Task: estimate the PET-OMat-S (machine-learned potential) result for the potassium silver antimonide K3Ag3Sb2 in R-3m, rhombohedral (remark: without LO-TO splitting).
Answer: highest Γ-point phonon frequency 187 cm^-1

Q: What does HSEsol give for intermetallic Li3Ga in Fm-3m, cubic (-2.4% (110) biaxial strain)?
A: The mean atomic volume is 15.1 Å^3/atom.